Relaxed structures from a DFT study of NiCp(NO) adsorbed on Al/Ni-terminated NiAl(110) precovered with 4.3 C2H5 per nm²

They can include metastable forms and reference structures, such as a clean host or a free molecule. Learned potentials proposed many of the starting structures, and made any amorphous part.

A slab (Al32C13H25NNi33O), relaxed in rev-vdW-DF2 with the first 32 atoms held:
105
Lattice="9.9787 0 0 -3.3262 9.408 0 0 0 25" pbc="T T F"
Ni 0 0 6
Al 2.495 0 6
Ni 4.989 0 6
Al 7.484 0 6
Al -0.832 2.352 6
Ni 1.663 2.352 6
Al 4.158 2.352 6
Ni 6.652 2.352 6
Ni -1.663 4.704 6
Al 0.832 4.704 6
Ni 3.326 4.704 6
Al 5.821 4.704 6
Al -2.495 7.056 6
Ni 0 7.056 6
Al 2.495 7.056 6
Ni 4.989 7.056 6
Al 0.832 1.176 8.037
Ni 3.326 1.176 8.037
Al 5.821 1.176 8.037
Ni 8.316 1.176 8.037
Ni 0 3.528 8.037
Al 2.495 3.528 8.037
Ni 4.989 3.528 8.037
Al 7.484 3.528 8.037
Al -0.832 5.88 8.037
Ni 1.663 5.88 8.037
Al 4.158 5.88 8.037
Ni 6.653 5.88 8.037
Ni -1.663 8.232 8.037
Al 0.832 8.232 8.037
Ni 3.326 8.232 8.037
Al 5.821 8.232 8.037
Ni 6.734 2.338 10.017
Ni -1.654 4.696 10.04
Al 5.839 4.688 10.024
Ni 0.026 7.036 10.03
Al -2.47 7.062 10.008
Al -0.834 9.376 10.023
Ni 1.646 9.36 10.036
Al 4.185 9.383 9.996
Al -0.784 2.355 10.077
Ni 1.689 2.354 10.132
Al 4.185 2.36 10.08
Al 0.85 4.666 10.054
Al 2.53 7.032 10.073
Ni 4.996 7.025 10.113
Ni -3.307 9.389 10.096
Ni 3.388 4.692 10.217
Al 5.797 1.192 11.947
Ni 1.654 5.839 11.936
Ni 6.699 5.922 11.895
Ni 3.401 0.991 11.953
Ni 8.294 1.127 11.971
Ni 5.185 3.599 12.039
Ni -1.652 8.155 11.991
Ni 3.361 8.3 11.952
Al 0.771 1.182 12.131
Al 7.534 3.489 12.107
Ni -0.043 3.612 12.124
Al -0.833 5.88 12.095
Al 2.571 3.496 12.217
Al 0.873 8.146 12.19
Al 5.882 8.188 12.165
Al 4.188 5.872 12.397
N 2.218 1.413 13.345
C 4.711 9.082 13.723
H 8.024 0.795 13.832
O 2.547 2.7 13.878
C 6.205 3.692 13.908
H 3.634 8.812 13.869
H 2.261 5.748 14.048
H 7.29 3.856 14.124
C -0.16 4.051 14.149
Ni -0.416 9.279 14.099
H 5.794 4.65 14.256
C 3.328 5.99 14.286
H 0.836 4.453 14.38
H -0.87 4.859 14.428
H 3.281 7.062 14.526
H 6.267 1.604 14.575
H 4.676 2.37 14.714
C 5.752 2.549 14.819
H 0.326 2.058 14.888
H 0.741 6.739 14.895
H 5.555 7.453 14.947
C 5.506 8.553 14.934
H 6.537 8.925 14.898
H 8.568 2.43 14.98
C -0.402 2.859 15.078
C 0.313 7.667 15.26
H 3.646 4.122 15.387
H -1.878 7.181 15.379
C 3.704 5.205 15.546
C -1.071 7.888 15.553
H 2.13 8.954 15.596
C 1.053 8.827 15.669
H 5.973 2.77 15.88
H 4.722 5.448 15.893
H 5.049 8.884 15.884
H -0.282 3.17 16.134
C -1.186 9.201 16.083
C 3.454 0.369 16.151
H 1.226 0.289 16.397
H 3.017 5.453 16.375
H 3.678 1.375 16.495

A slab (Al32C13H25NNi33O), relaxed in rev-vdW-DF2 with the first 32 atoms held:
105
Lattice="9.9787 0 0 -3.3262 9.408 0 0 0 25" pbc="T T F"
Ni 0 0 6
Al 2.495 0 6
Ni 4.989 0 6
Al 7.484 0 6
Al -0.832 2.352 6
Ni 1.663 2.352 6
Al 4.158 2.352 6
Ni 6.652 2.352 6
Ni -1.663 4.704 6
Al 0.832 4.704 6
Ni 3.326 4.704 6
Al 5.821 4.704 6
Al -2.495 7.056 6
Ni 0 7.056 6
Al 2.495 7.056 6
Ni 4.989 7.056 6
Al 0.832 1.176 8.037
Ni 3.326 1.176 8.037
Al 5.821 1.176 8.037
Ni 8.316 1.176 8.037
Ni 0 3.528 8.037
Al 2.495 3.528 8.037
Ni 4.989 3.528 8.037
Al 7.484 3.528 8.037
Al -0.832 5.88 8.037
Ni 1.663 5.88 8.037
Al 4.158 5.88 8.037
Ni 6.653 5.88 8.037
Ni -1.663 8.232 8.037
Al 0.832 8.232 8.037
Ni 3.326 8.232 8.037
Al 5.821 8.232 8.037
Al 2.475 0.025 10.002
Ni 4.973 0.024 10.029
Al 4.146 2.377 10.017
Al 9.126 2.364 10.044
Ni 0.036 7.093 9.995
Al 2.505 7.083 10.021
Al 7.449 7.072 10.014
Al 4.14 9.405 10.017
Ni -0.003 0.026 10.138
Ni 6.654 2.371 10.058
Al 0.79 4.693 10.063
Ni 3.292 4.678 10.13
Al 5.785 4.713 10.095
Ni 8.228 4.697 10.081
Ni 4.963 7.089 10.109
Ni 1.606 2.353 10.164
Ni 8.267 1.122 11.91
Ni 3.289 1.18 11.88
Ni 1.569 6.043 11.92
Ni -1.645 8.289 11.865
Ni 4.961 3.401 12.036
Ni -0.134 3.491 12.001
Al -0.831 5.951 11.95
Ni 6.665 5.969 12.017
Ni 3.288 8.316 11.99
Al 5.823 1.187 12.106
Al 4.193 5.849 12.114
Al 2.417 3.514 12.205
Al 7.417 3.571 12.235
Al 0.785 8.319 12.184
Al 5.753 8.256 12.247
Al 0.826 1.186 12.482
N 2.736 5.642 13.33
O 2.383 4.351 13.838
H 6.911 6.125 13.842
H -0.281 3.557 13.876
C 6.588 7.213 13.901
C 4.981 2.602 13.957
C 8.565 3.554 13.995
H 3.999 2.128 14.123
Ni 1.891 7.096 14.089
H 5.702 1.794 14.23
H -2.453 7.728 14.156
C 1.045 0.905 14.526
H 8.182 1.455 14.518
H -1.592 4.545 14.452
H 1.726 0.042 14.581
H 0.065 0.524 14.85
H 4.673 6.765 14.84
H 3.811 0.084 14.887
H 6.069 4.301 14.86
H 4.296 4.418 14.917
C 8.222 2.444 15.003
C 5.143 3.727 14.991
C 5.603 7.298 15.072
C 0.925 8.565 15.242
H -0.831 7.146 15.263
H 5.329 8.341 15.295
H 2.596 2.217 15.363
H 0.998 2.926 15.417
C 1.535 1.972 15.508
H 7.243 2.626 15.458
C 0.218 7.334 15.484
C 2.273 8.401 15.695
H 3.05 9.162 15.682
H 8.952 2.391 15.825
H 5.142 3.312 16.017
C 1.134 6.407 16.019
H 6.032 6.86 15.992
H 0.937 5.361 16.244
C 2.406 7.06 16.151
H 1.427 1.621 16.55
H 3.308 6.601 16.545

A slab (Al32C13H25NNi33O), relaxed in rev-vdW-DF2 with the first 32 atoms held:
105
Lattice="9.9787 0 0 -3.3262 9.408 0 0 0 25" pbc="T T F"
Ni 0 0 6
Al 2.495 0 6
Ni 4.989 0 6
Al 7.484 0 6
Al -0.832 2.352 6
Ni 1.663 2.352 6
Al 4.158 2.352 6
Ni 6.652 2.352 6
Ni -1.663 4.704 6
Al 0.832 4.704 6
Ni 3.326 4.704 6
Al 5.821 4.704 6
Al -2.495 7.056 6
Ni 0 7.056 6
Al 2.495 7.056 6
Ni 4.989 7.056 6
Al 0.832 1.176 8.037
Ni 3.326 1.176 8.037
Al 5.821 1.176 8.037
Ni 8.316 1.176 8.037
Ni 0 3.528 8.037
Al 2.495 3.528 8.037
Ni 4.989 3.528 8.037
Al 7.484 3.528 8.037
Al -0.832 5.88 8.037
Ni 1.663 5.88 8.037
Al 4.158 5.88 8.037
Ni 6.653 5.88 8.037
Ni -1.663 8.232 8.037
Al 0.832 8.232 8.037
Ni 3.326 8.232 8.037
Al 5.821 8.232 8.037
Al 7.473 0 10.026
Ni 6.617 2.318 10.035
Al 9.129 2.357 10.038
Al 0.822 4.681 10.043
Ni 8.279 4.75 10.018
Al 2.518 7.093 10.02
Al 7.471 7.066 10.03
Al -0.841 9.402 10.021
Ni 0.015 0.022 10.078
Ni 4.986 0.021 10.095
Al 4.133 2.358 10.051
Ni 3.315 4.699 10.118
Al 5.813 4.72 10.065
Ni 0.033 7.046 10.053
Ni 4.989 7.071 10.073
Ni 1.59 2.321 10.185
Ni 3.241 1.108 11.918
Ni 8.279 1.17 11.936
Ni 1.651 5.984 11.901
Ni -1.658 8.238 11.92
Ni -0.091 3.529 11.995
Ni 5.06 3.484 11.96
Al 7.477 3.537 12.002
Ni 3.331 8.312 11.999
Al -0.807 5.839 12.083
Al 4.288 5.882 12.123
Ni 6.726 6.007 12.106
Al 5.782 8.284 12.107
Al 2.439 3.5 12.169
Al 0.807 8.241 12.205
Al 5.833 1.174 12.276
Al 0.775 1.157 12.569
N 2.834 5.583 13.306
H 4.668 3.302 13.751
O 2.682 4.257 13.833
C 4.926 2.205 13.871
C -0.389 4.381 13.863
H 3.907 1.8 14.045
H -0.45 5.477 14.074
C 6.878 6.541 14.084
Ni 1.964 6.997 14.101
H 0.64 4.187 14.198
H 7.252 7.571 14.226
H 7.531 3.892 14.446
H 7.699 5.907 14.435
C 1.007 1.177 14.62
H 4.847 7.015 14.742
H 1.992 0.729 14.834
H 8.709 2.614 14.757
C 8.572 3.699 14.764
H 1.109 2.247 14.868
H 5.26 5.301 14.896
H 4.116 0.044 14.988
H 8.908 0.55 15.05
C 5.667 6.322 14.984
H 6.715 1.621 15.072
C 5.741 2.118 15.187
C 1.165 8.494 15.326
H -0.728 7.29 15.403
C -0.064 0.513 15.5
H 5.934 3.121 15.595
C 0.344 7.344 15.582
C 2.507 8.188 15.727
H 3.362 8.857 15.699
H 6.81 8.858 15.671
H -1.339 4.05 15.813
H 5.181 1.572 15.957
H 5.934 6.484 16.047
C 1.176 6.319 16.07
C 2.515 6.829 16.145
H 0.879 5.302 16.315
H -0.129 0.987 16.494
H 3.382 6.263 16.472

A slab (Al32C13H25NNi33O), relaxed in rev-vdW-DF2 with the first 32 atoms held:
105
Lattice="9.9787 0 0 -3.3262 9.408 0 0 0 25" pbc="T T F"
Ni 0 0 6
Al 2.495 0 6
Ni 4.989 0 6
Al 7.484 0 6
Al -0.832 2.352 6
Ni 1.663 2.352 6
Al 4.158 2.352 6
Ni 6.652 2.352 6
Ni -1.663 4.704 6
Al 0.832 4.704 6
Ni 3.326 4.704 6
Al 5.821 4.704 6
Al -2.495 7.056 6
Ni 0 7.056 6
Al 2.495 7.056 6
Ni 4.989 7.056 6
Al 0.832 1.176 8.037
Ni 3.326 1.176 8.037
Al 5.821 1.176 8.037
Ni 8.316 1.176 8.037
Ni 0 3.528 8.037
Al 2.495 3.528 8.037
Ni 4.989 3.528 8.037
Al 7.484 3.528 8.037
Al -0.832 5.88 8.037
Ni 1.663 5.88 8.037
Al 4.158 5.88 8.037
Ni 6.653 5.88 8.037
Ni -1.663 8.232 8.037
Al 0.832 8.232 8.037
Ni 3.326 8.232 8.037
Al 5.821 8.232 8.037
Al 2.476 0.026 10.009
Ni 4.97 0.022 10.039
Al 4.142 2.371 10.013
Al 9.127 2.362 10.034
Ni 0.038 7.096 10.002
Al 2.504 7.078 10.028
Al 7.452 7.076 10.013
Al 4.141 9.398 10.011
Ni 0.002 0.027 10.142
Ni 6.656 2.367 10.054
Al 0.8 4.7 10.067
Ni 3.294 4.672 10.137
Al 5.783 4.707 10.087
Ni 8.233 4.703 10.065
Ni 4.964 7.083 10.109
Ni 1.607 2.358 10.169
Ni 8.267 1.114 11.891
Ni 3.282 1.186 11.896
Al -0.825 5.934 11.946
Ni 1.574 6.053 11.95
Ni -1.635 8.284 11.877
Ni 4.947 3.39 12.025
Ni -0.116 3.48 11.98
Ni 6.666 5.948 11.998
Ni 3.292 8.317 11.991
Al 5.835 1.189 12.098
Al 4.196 5.846 12.117
Al 2.406 3.529 12.233
Al 7.422 3.591 12.203
Al 0.783 8.321 12.2
Al 5.754 8.252 12.242
Al 0.843 1.159 12.496
N 2.754 5.663 13.356
H -0.285 3.119 13.763
H 6.941 6.098 13.754
C 6.642 7.198 13.846
C 4.969 2.453 13.897
C 8.603 3.408 13.919
O 2.411 4.373 13.872
H 5.68 1.62 14.147
H 3.979 1.99 14.064
Ni 1.957 7.151 14.111
H -2.369 7.666 14.09
H 8.225 2.471 14.368
C 0.8 0.965 14.56
H -0.725 5.375 14.572
H -2.043 9.4 14.74
H -0.267 0.82 14.809
H 6.119 4.059 14.849
H 4.779 6.7 14.847
H 3.908 0.183 14.863
C 5.181 3.514 14.985
H 4.354 4.234 14.967
C -1.308 4.527 14.962
C 5.711 7.238 15.062
C 1.051 8.689 15.243
H 7.69 4.909 15.276
H 5.442 8.27 15.334
H 2.512 2.05 15.4
H 1.047 3.01 15.36
H -0.711 7.316 15.449
C 1.419 1.989 15.513
H 3.208 9.286 15.525
C 0.352 7.488 15.594
C 2.424 8.539 15.627
H -0.793 4.179 15.874
H 6.182 6.77 15.947
H 5.201 3.044 15.986
C 1.29 6.58 16.125
C 2.57 7.227 16.152
H 1.101 5.554 16.428
H 3.486 6.782 16.529
H 1.222 1.714 16.565

A slab (Al32C13H25NNi33O), relaxed in rev-vdW-DF2 with the first 32 atoms held:
105
Lattice="9.9787 0 0 -3.3262 9.408 0 0 0 25" pbc="T T F"
Ni 0 0 6
Al 2.495 0 6
Ni 4.989 0 6
Al 7.484 0 6
Al -0.832 2.352 6
Ni 1.663 2.352 6
Al 4.158 2.352 6
Ni 6.652 2.352 6
Ni -1.663 4.704 6
Al 0.832 4.704 6
Ni 3.326 4.704 6
Al 5.821 4.704 6
Al -2.495 7.056 6
Ni 0 7.056 6
Al 2.495 7.056 6
Ni 4.989 7.056 6
Al 0.832 1.176 8.037
Ni 3.326 1.176 8.037
Al 5.821 1.176 8.037
Ni 8.316 1.176 8.037
Ni 0 3.528 8.037
Al 2.495 3.528 8.037
Ni 4.989 3.528 8.037
Al 7.484 3.528 8.037
Al -0.832 5.88 8.037
Ni 1.663 5.88 8.037
Al 4.158 5.88 8.037
Ni 6.653 5.88 8.037
Ni -1.663 8.232 8.037
Al 0.832 8.232 8.037
Ni 3.326 8.232 8.037
Al 5.821 8.232 8.037
Al 2.474 0.009 10.008
Ni 6.634 2.324 9.977
Al 4.139 2.362 10.048
Al 9.142 2.363 10.03
Al 5.802 4.697 10.049
Al 2.519 7.079 10.005
Al 7.472 7.084 10.034
Ni 1.626 9.401 10.019
Al 4.151 9.401 10.004
Ni 0.014 0.023 10.137
Al 0.822 4.707 10.092
Ni -1.678 4.771 10.077
Ni 0.023 7.051 10.096
Ni 4.986 7.087 10.088
Ni 1.613 2.359 10.157
Ni 3.314 4.654 10.156
Ni 8.266 1.149 11.888
Ni 3.246 1.151 11.919
Ni 1.677 6.085 11.931
Ni -1.621 8.291 11.918
Ni 5.034 3.43 12.05
Ni -0.116 3.475 11.983
Al 7.417 3.504 11.974
Ni 6.673 5.913 11.963
Ni 3.316 8.338 11.967
Al 5.779 1.171 12.051
Al 4.25 5.869 12.077
Al -0.809 5.864 12.213
Al 0.794 8.319 12.211
Al 5.764 8.255 12.227
Al 2.48 3.478 12.258
Al 0.785 1.188 12.528
N 2.856 5.72 13.343
H 6.989 6.123 13.709
H -0.105 3.701 13.787
O 2.569 4.417 13.847
C 6.676 7.217 13.821
C 5.897 2.727 13.866
H 6.981 2.94 14.027
C -0.425 4.786 13.952
H 5.93 1.626 14.073
Ni 2.103 7.244 14.087
H -2.333 7.704 14.052
H 0.527 5.207 14.293
C 0.429 1.196 14.563
H 4.283 0.425 14.694
H 9.388 1.602 14.705
H 0.37 0.135 14.843
H 7.536 4.541 14.863
H 4.842 6.681 14.857
C 5.133 3.349 15.039
H 5.104 4.444 14.963
H 4.091 3.014 15.063
C -1.402 4.757 15.135
C 5.78 7.212 15.065
C 1.325 8.91 15.136
H 1.503 2.979 15.284
H -0.573 7.727 15.311
H 2.434 1.477 15.379
H 5.514 8.231 15.379
C 1.423 1.901 15.488
C 0.495 7.798 15.504
H 3.516 9.304 15.471
H -1.419 5.735 15.639
C 2.661 8.641 15.575
H -1.1 4.006 15.887
H 6.277 6.714 15.918
H 5.615 3.079 15.997
C 1.317 6.829 16.111
C 2.656 7.342 16.152
H 1.138 1.782 16.549
H 1.01 5.85 16.471
H 3.511 6.823 16.576

A slab (Al32C13H25NNi33O), relaxed in rev-vdW-DF2 with the first 32 atoms held:
105
Lattice="9.9787 0 0 -3.3262 9.408 0 0 0 25" pbc="T T F"
Ni 0 0 6
Al 2.495 0 6
Ni 4.989 0 6
Al 7.484 0 6
Al -0.832 2.352 6
Ni 1.663 2.352 6
Al 4.158 2.352 6
Ni 6.652 2.352 6
Ni -1.663 4.704 6
Al 0.832 4.704 6
Ni 3.326 4.704 6
Al 5.821 4.704 6
Al -2.495 7.056 6
Ni 0 7.056 6
Al 2.495 7.056 6
Ni 4.989 7.056 6
Al 0.832 1.176 8.037
Ni 3.326 1.176 8.037
Al 5.821 1.176 8.037
Ni 8.316 1.176 8.037
Ni 0 3.528 8.037
Al 2.495 3.528 8.037
Ni 4.989 3.528 8.037
Al 7.484 3.528 8.037
Al -0.832 5.88 8.037
Ni 1.663 5.88 8.037
Al 4.158 5.88 8.037
Ni 6.653 5.88 8.037
Ni -1.663 8.232 8.037
Al 0.832 8.232 8.037
Ni 3.326 8.232 8.037
Al 5.821 8.232 8.037
Al 4.163 2.356 10.028
Al 0.82 4.715 10.01
Al 5.804 4.705 10.014
Ni -0.023 7.061 10.02
Ni 4.985 7.06 10.026
Ni 1.681 9.378 10.02
Ni 0.001 0.016 10.088
Al 7.482 0.005 10.109
Ni 1.689 2.381 10.056
Ni 6.679 2.369 10.057
Al 9.139 2.353 10.068
Ni 3.279 4.679 10.092
Ni 8.284 4.691 10.063
Al -2.489 7.075 10.083
Al 2.51 7.065 10.069
Al -0.851 9.396 10.057
Ni 3.344 1.205 11.92
Ni 0.066 3.598 11.922
Ni 4.987 3.555 11.921
Ni 6.594 5.825 11.95
Ni 1.6 5.863 11.929
Al 0.873 1.218 12.09
Al 5.775 1.172 12.05
Ni 8.349 1.215 12.081
Al -0.871 5.885 12.124
Al 4.138 5.89 12.106
Al 0.805 8.238 12.059
Al 5.806 8.218 12.073
Ni -1.678 8.249 12.186
Ni 3.291 8.203 12.186
Al 7.46 3.524 12.288
Al 2.506 3.552 12.558
H 8.483 1.364 13.998
C 7.908 2.336 14.011
C 3.552 7.877 14.195
C -1.414 8.047 14.204
H 4.17 6.99 14.437
H 8.648 3.01 14.474
H -0.912 7.102 14.475
H 4.15 8.737 14.536
H -0.716 8.845 14.496
H 6.005 1.371 14.565
C 2.801 3.627 14.583
H 3.874 3.834 14.743
H 1.652 6.913 14.7
H 6.567 7.358 14.784
C 6.691 2.158 14.93
H 1.621 8.68 14.871
H -3.214 9.126 14.853
H 2.986 1.496 14.999
H 6.09 3.078 15.003
H 2.253 4.511 14.95
C 2.255 7.786 14.997
C -2.699 8.166 15.021
H 1.324 2.104 15.149
H 0.035 4.867 15.09
C 2.384 2.36 15.329
H 7.413 4.999 15.834
H 6.998 1.87 15.949
C -0.335 5.049 16.099
H 2.469 7.692 16.079
H -2.476 8.103 16.103
H 2.509 2.454 16.422
C -1.708 5.111 16.493
C 0.469 5.234 17.267
H 1.555 5.218 17.301
Ni -0.742 3.531 17.482
N 9.254 1.932 17.676
O 9.269 0.763 17.77
C -1.752 5.333 17.903
C -0.408 5.409 18.381
H 7.327 5.412 18.508
H -0.105 5.551 19.415

A slab (Al32C13H25NNi33O), relaxed in rev-vdW-DF2 with the first 32 atoms held:
105
Lattice="9.9787 0 0 -3.3262 9.408 0 0 0 30" pbc="T T F"
Ni 0 0 6
Al 2.495 0 6
Ni 4.989 0 6
Al 7.484 0 6
Al -0.832 2.352 6
Ni 1.663 2.352 6
Al 4.158 2.352 6
Ni 6.652 2.352 6
Ni -1.663 4.704 6
Al 0.832 4.704 6
Ni 3.326 4.704 6
Al 5.821 4.704 6
Al -2.495 7.056 6
Ni 0 7.056 6
Al 2.495 7.056 6
Ni 4.989 7.056 6
Al 0.832 1.176 8.037
Ni 3.326 1.176 8.037
Al 5.821 1.176 8.037
Ni 8.316 1.176 8.037
Ni 0 3.528 8.037
Al 2.495 3.528 8.037
Ni 4.989 3.528 8.037
Al 7.484 3.528 8.037
Al -0.832 5.88 8.037
Ni 1.663 5.88 8.037
Al 4.158 5.88 8.037
Ni 6.653 5.88 8.037
Ni -1.663 8.232 8.037
Al 0.832 8.232 8.037
Ni 3.326 8.232 8.037
Al 5.821 8.232 8.037
Al 7.486 0.001 9.996
Al 4.159 2.355 9.996
Al 0.832 4.705 9.998
Al -2.495 7.055 9.997
Ni 0.021 0.022 10.06
Ni 1.645 2.329 10.054
Al -0.831 2.351 10.075
Ni 6.674 2.383 10.058
Ni 3.34 4.731 10.06
Al 5.82 4.703 10.075
Ni 8.304 4.686 10.052
Ni 4.973 7.029 10.052
Ni 0.012 7.074 10.057
Al 2.494 7.055 10.075
Al -0.832 9.407 10.078
Ni 1.641 9.378 10.055
Ni 8.282 1.119 11.914
Ni 3.368 1.235 11.909
Ni 4.948 3.478 11.916
Ni 0.034 3.579 11.914
Ni 1.627 5.827 11.916
Ni 6.69 5.928 11.913
Ni -1.703 8.173 11.914
Ni 3.365 8.286 11.909
Al 5.822 1.174 12.077
Al 2.492 3.527 12.103
Al -0.832 5.875 12.123
Al 5.819 8.227 12.099
Al 0.835 1.183 12.404
Al 7.491 3.533 12.392
Al 4.164 5.887 12.415
Al 0.826 8.223 12.39
C 7.305 3.284 14.423
C 0.941 8.432 14.431
C 0.833 1.048 14.454
C 4.086 5.849 14.469
H 6.222 3.229 14.635
H 3.877 0.031 14.661
H 1.259 0.059 14.698
H -0.231 1.012 14.748
H 7.715 2.284 14.652
H 3.014 5.827 14.729
H 2.019 8.456 14.669
H 4.5 4.871 14.771
H 4.372 7.973 14.937
H 2.641 2.189 14.952
H 1.154 3.154 14.974
H 5.872 7.027 14.952
H -0.921 4.406 15.098
H 7.562 5.359 15.069
H 0.615 6.358 15.052
H -0.856 7.344 15.054
C 1.568 2.158 15.208
C 4.797 6.989 15.199
C 7.971 4.358 15.281
C 0.227 7.368 15.263
H 1.498 2.023 16.302
H 4.721 6.877 16.295
H 0.354 7.552 16.345
H 7.821 4.165 16.357
O 4.592 4.205 17.854
H -2.036 7.875 17.872
H -0.629 5.577 18.098
N 5.45 4.792 18.395
C -2.007 7.227 18.746
C -1.264 6.013 18.865
Ni 6.662 5.614 19.065
C 7.249 7.423 19.963
C -1.528 5.459 20.155
H 6.576 8.248 20.179
H -1.126 4.527 20.543
C 7.545 6.331 20.834
H 7.137 6.178 21.829

A slab (Al32C8H20Ni32), relaxed in rev-vdW-DF2 with the first 32 atoms held:
92
Lattice="9.9787 0 0 -3.3262 9.408 0 0 0 25" pbc="T T F"
Ni 0 0 6
Al 2.495 0 6
Ni 4.989 0 6
Al 7.484 0 6
Al -0.832 2.352 6
Ni 1.663 2.352 6
Al 4.158 2.352 6
Ni 6.652 2.352 6
Ni -1.663 4.704 6
Al 0.832 4.704 6
Ni 3.326 4.704 6
Al 5.821 4.704 6
Al -2.495 7.056 6
Ni 0 7.056 6
Al 2.495 7.056 6
Ni 4.989 7.056 6
Al 0.832 1.176 8.037
Ni 3.326 1.176 8.037
Al 5.821 1.176 8.037
Ni 8.316 1.176 8.037
Ni 0 3.528 8.037
Al 2.495 3.528 8.037
Ni 4.989 3.528 8.037
Al 7.484 3.528 8.037
Al -0.832 5.88 8.037
Ni 1.663 5.88 8.037
Al 4.158 5.88 8.037
Ni 6.653 5.88 8.037
Ni -1.663 8.232 8.037
Al 0.832 8.232 8.037
Ni 3.326 8.232 8.037
Al 5.821 8.232 8.037
Al 2.487 0.019 10.016
Ni 4.968 0.004 10.001
Al 4.154 2.367 10.049
Al 0.805 4.709 10.044
Ni 3.325 4.668 10.031
Ni 0.012 7.078 9.98
Al 2.479 7.051 10.023
Al 7.455 7.082 10.044
Al 4.138 9.403 10.008
Ni 0.003 0.043 10.149
Ni 1.611 2.336 10.109
Ni 6.648 2.389 10.084
Al 9.129 2.386 10.083
Al 5.794 4.714 10.12
Ni 8.255 4.726 10.101
Ni 4.981 7.084 10.06
Ni 8.22 1.113 11.898
Ni 3.301 1.172 11.915
Ni 3.272 8.229 11.934
Ni -1.61 8.295 11.9
Ni -0.029 3.611 12.014
Ni 1.644 5.924 11.96
Al -0.809 5.977 12.033
Ni 6.613 5.974 12.03
Al 5.788 1.141 12.083
Al 2.431 3.57 12.104
Al 4.083 5.873 12.061
Ni 4.896 3.459 12.16
Al 7.412 3.601 12.238
Al 0.824 8.254 12.179
Al 5.754 8.269 12.221
Al 0.83 1.2 12.443
H -0.321 3.303 13.814
H 6.564 6.167 13.942
C 8.539 3.421 13.96
C 6.351 7.274 13.964
C 5.064 2.916 14.139
H 4.466 2.007 14.323
H -2.674 7.699 14.306
H 8.279 2.421 14.352
H 6.094 2.642 14.424
C 0.828 1.048 14.497
H 1.306 0.075 14.695
H -1.272 5.476 14.726
H 4.279 7.109 14.717
H -0.219 0.953 14.83
H 3.533 4.307 14.892
H 5.182 4.937 14.961
C 5.254 7.526 15.017
H 2.64 2.084 15.108
H 1.223 3.142 15.087
C 4.582 4.027 15.073
C 8.379 4.476 15.061
H 5.096 8.605 15.167
C 1.561 2.116 15.307
H 7.334 4.569 15.392
H -0.992 4.219 15.946
H 5.529 7.088 15.992
H 4.662 3.705 16.129
H 1.429 1.963 16.393
